Mo2GeSi3 [P4mm, no. 99] was studied in r2SCAN, where its volume per atom equals 13.8 Å³ per atom.
Within PBEsol, a neutral Y vacancy defect (11-fold site) in Y6Ga2Al [P-62m, no. 189] (27-atom simulation cell, with respect to the elemental phases) is found to have a formation energy of 2.04 eV.
Au2Cu2Al3InTe8 [C2, no. 5] was studied in PBEsol, where its volume per atom equals 28.9 Å³ per atom.
Within DD-r²SCANH, a neutral Ti vacancy defect in Hf2ZrTi2S10 [P-3m1, no. 164] (45-atom simulation cell) is found to have a calculated largest energy gap near the Fermi level of 1.127 eV and a calculated electronic gap between occupied and empty levels of 1.127 eV.
Within PBEsol, CoNi3Cu4 [Fmm2] is found to have a calculated bandgap energy of 0.00 eV.
Within r²SCAN+SOC, Sn on the Al site (15-fold site) in Ir2Al8Ge [C2/m, no. 12] (6.25% Sn doping) is found to have a N(E) within ~0.4 eV of EF of 0.205 states/eV per atom.
The (10-10) surface of Sc2ZnAl3 [P63/mmc] (4.6 Å film) was studied in HSE06 (remark: doubtful: it includes the strain energy of another functional's geometry), where its E_surf equals 1.38 J m-2.
Ir2RhAl8 (001) [Immm, no. 71] (5.7 Å thick layer) was studied in SOGGA, where its vacuum work function equals 4.67 eV.
Within r²SCAN+SOC, titanium monoaluminide [P3m1, no. 156] is found to have a N(E) within ~0.4 eV of EF of 0.817 states/eV per atom.
A neutral Ga vacancy defect (next to 1 As and 3 P) in Ga5NP2As2 [Imm2, no. 44] (30-atom simulation cell) was studied in PBEsol, where its N(E) within ~0.4 eV of EF equals 0.177 states/eV per atom.
A (100) thin film of La2Ru2Ga2C (~13 Å thick, indexed on the ordered crystal's axes, outermost Ga replaced by In) was studied in PBEsol, where its N(E) within ~0.2 eV of EF equals 0.632 states/eV per atom.
LaMnFeSi2 (100) [I-4m2, no. 119] (7.9 Å thick layer) was studied in HSE06 (remark: doubtful: it includes the strain energy of another functional's geometry), where its E_surf equals 1.79 J m-2.
A neutral Sr vacancy defect (next to 4 Ga and 12 Zn) in Sr3Zn8Ga3 [P-1, no. 2] (28-atom simulation cell) was studied in r2SCAN, where its average outward displacement of the defect's nearest neighbors equals -0.083 Å and its maximum host-atom displacement Δr_max equals 0.496 Å.
Within r²SCAN+SOC, a neutral Li interstitial in SnSi7C2 [Cm] (30-atom cell, from the pure elements) is found to have a formation energy of 0.33 eV.
Ca3RhSn3 (110) [C2/m, no. 12] (8.4 Å thick layer) was studied in PBEsol, where its E_surf equals 0.90 J m-2.
TaIrRh [P6_3/mmc, no. 194] was studied in r2SCAN, where its N(E) within ~0.2 eV of EF equals 0.661 states/eV per atom.
La5Ru2Au [Fmmm, no. 69] was studied in HSE06, where its N(E) within ~0.4 eV of EF equals 0.741 states/eV per atom.
Within PBEsol, HfTi2Si2 [P4/mbm, no. 127] is found to have a volume per atom of 15.7 Å³ per atom.
Mg5LaY2 (100) [I4/mmm, no. 139] (10.6 Å thick layer) was studied in HISS, where its N(E) within ~0.2 eV of EF equals 0.843 states/eV per atom.
Zn substituting for In (site 1 of 2) in ScInAlN3 [P3m1] (1 in 6) was studied in r2SCAN, where its energy of substitution equals 1.18 eV.
Within r2SCAN, Sn on the Sb site (next to 1 Al and 3 In) in InAlPSb [P3m1, no. 156] (1 of 18 replaced) (remark: doubtful) is found to have an energy of substitution of 0.62 eV.
Si substituting for Zn in chalcopyrite ZnSnAs2 [I-42d] (1 in 10) was studied in PBEsol (remark: doubtful), where its energy of substitution equals 1.30 eV.
Within HSE06, Ni4Cu3Al (100) [I4/mmm, no. 139] (5.4 Å thick layer) (remark: doubtful: it includes the strain energy of another functional's geometry) is found to have an E_surf of 1.91 J m-2.
Within r²SCAN+D3(BJ)-ATM, Au on the Mg site in magnesium selenate [Pnma, no. 62] (1 of 8 replaced) is found to have a total magnetization of the cell of 1 μ_B and a maximum spin magnetic moment on a single atom of 0.567 μ_B.
Y5Ge4 [C2/m, no. 12] was studied in N12 (remark: doubtful: it includes the strain energy of another functional's geometry), where its formation enthalpy equals -0.85 eV/atom.
Ta12OsRu3 [I4/mmm, no. 139] was studied in r2SCAN, where its N(E) within ~0.4 eV of EF equals 0.487 states/eV per atom and its excess enthalpy over a mechanical mixture of P4/mmm Ta3Ru and P4/mmm Ta3Os equals -0.899 meV per atom.
Hf2TiVN4 [R-3m, no. 166] was studied in r2SCAN, where its elastic stiffness c33 equals 482.9 GPa, its elastic stiffness c44 equals 201.6 GPa, its Poisson's ratio from the Hill-averaged bulk and shear moduli equals 0.239, its longitudinal acoustic velocity (polycrystalline average) equals 7.066 km s⁻¹, its vt (polycrystal) equals 4.136 km s⁻¹ and its elastic-constant Debye temperature TD equals 625.4 K.
Within WC, Ba2Pt (11-20) [R-3m, no. 166] (9.0 Å thick layer) is found to have a vacuum work function of 2.26 eV.
Within HSE06, Rb2CaZn2S4 [C2/m, no. 12] is found to have a calculated largest energy gap near the Fermi level of 3.487 eV and a calculated electronic gap between occupied and empty levels of 3.487 eV.
Ir on the Zn site (site 1 of 3) in α-trizinc diphosphide [P4_2/nmc, no. 137] (1 of 24 replaced) was studied in LDA (remark: doubtful: it includes the strain energy of another functional's geometry), where its energy of substitution equals 0.81 eV.
Within r2SCAN, a neutral U vacancy in UIrSn [P-62m] (27-atom cell) is found to have a N(E) within ~0.4 eV of EF of 0.826 states/eV per atom, a spin polarization ratio near the Fermi energy of 51.01 %, a total magnetization of the cell of 15.85 μ_B and a maximum spin magnetic moment on a single atom of 2.093 μ_B.
Within r²SCAN+D3(BJ), ZrTiSeTe3 [Pm, no. 6] is found to have an a of 6.581 Å, a unit cell dimension b of 3.820 Å and a c lattice constant of 6.634 Å.